Calculations on rhombohedral RbCeS2 [R-3m, rhombohedral] (under uniaxial strain of +2.4% in the [1-100] direction) with BEEF-vdW yield a maximum local spin moment of 1.002 μB.